Compound  Space group  System  Method  Remark  Formation enthalpy [eV]
tetragonal Al5 Cu1 Hf1  P4/mmm  B_i[0], 28-atom cell, from the pure elements  r²SCAN  -  1.18
MgZn6Ga2  Immm  neutral Ga interstitial, 27-atom cell, from the pure elements  r²SCAN+D3(BJ)-ATM+SOC  doubtful: it includes the strain energy of another functional's geometry  0.12
cubic Cu4 Nb1 Pd1  F-43m  B_i[0], 24-atom cell, from the pure elements  rev-vdW-DF2  doubtful: it includes the strain energy of another functional's geometry  1.71
trigonal Hf4 N6 Ti1 Zr1  P3  Zr_Hf[0] (site 2 of 2), 36-atom cell, from the pure elements  PET-MAD-S 1.6 (machine-learned potential)  -  -0.12
trigonal Ag1 Cs1 F6 Zr1  P312  Ar_i[0], 27-atom cell, from the pure elements  r²SCAN  -  0.18
tetragonal ordered Sn0.125Ge0.875  P-4m2  V_Ge[0] (site 3 of 4), 32-atom cell, Ge-rich  PET-MAD-S 1.6 (machine-learned potential)  -  2.52
trigonal Au3 In3 Ni3 Pd1  P3m1  V_Au[0] (next to 3 Au, 3 In and 5 Ni), 30-atom cell, from the pure elements  optB88-vdW  doubtful: it includes the strain energy of another functional's geometry  1.36
hexagonal C1 N1 Nb1 Ti1  P-6m2  N_C[0] (next to 4 Nb and 1 Ti), 36-atom cell, from the pure elements  r²SCAN  -  -1.33
trigonal C2 N4 Nb1 Ti5  P3m1  Nb_Ti[0] (site 4 of 5), 48-atom cell, from the pure elements  PET-OMAD-S (machine-learned potential)  -  1.42
cubic Ag16 Ca6 N1  Im-3m  C_i[0], 46-atom cell, from the pure elements  r²SCAN  -  0.87
tetragonal Co1 Sc2 Si2  P4/mbm  Co_Si[0], 30-atom cell, from the pure elements  GGA-PBEsol  -  2.19
triclinic Ga1 In3 La3  P-1  N_i[0], 28-atom cell, from the pure elements  r²SCAN+rVV10  -  -1.88